Calculated properties

In4Mg8CuLi3S16 in Cm, monoclinic | r2SCAN meta-GGA | atomic volume: 23 Å³/atom
Pd2SmGe2 in I4/mmm, tetragonal | r2SCAN meta-GGA | atomic volume: 19 Å³/atom
CuAu-ordered Ga2SbAs in P-4m2, tetragonal, (112) surface | r2SCAN+rVV10 | ionization potential: 4.9 eV
In3Sr in P63/mmc, hexagonal, (0001) surface | DFT (PBEsol) | γ_surf: 0.7 J/m^2
niobium trisulfide-HP | r2SCAN+rVV10 | elongation of the equilibrium morphology: 2.2 | flatness of the Wulff polyhedron: 2.21 | fractional area of the dominant set of symmetry-equivalent faces on the Wulff polyhedron: 54 % | surface energy weighted by Wulff facet area fractions: 0.37 J/m^2 | ΔEf (5 nm particle): -0.900 eV/atom | sphericity Ψ of the equilibrium particle shape: 0.71
Cs2AsP2 in Fmmm, orthorhombic | HSE06 hybrid DFT | calculated minimum vertical gap between the valence and conduction bands: 1.28 eV
BeHg2Te3 in Cc, monoclinic, neutral mercury vacancy (VHg), Hg-rich | r2SCAN+rVV10 | formation energy E_f: 1.2 eV
MgCa4O5 in I4, tetragonal | DD-r2SCANH | calculated band gap Eg: 7.2 eV
Sc3MoN4 in I-43m | r2SCAN meta-GGA | ΔEf: -1.8 eV/atom
TaY4N5 in I4, tetragonal | HSE06 hybrid DFT | calculated band gap Eg: 0.0 eV
Ir6Zn5Si in Immm, (001) surface | RPBE | E_ads of OH (RPBE): 0.30 eV | chlorine adsorption energy calculated with the RPBE functional: -0.65 eV | E_ads(Cl) − E_ads(OH) (RPBE): -0.951 eV
perovskite LuGaO3 in Pnma, (121) surface | r2SCAN meta-GGA (remark: on (121), O next to Ga and Lu, H to O) | dissociative chemisorption energy of H2O with fragments on neighbouring sites at the r²SCAN level: -1.55 eV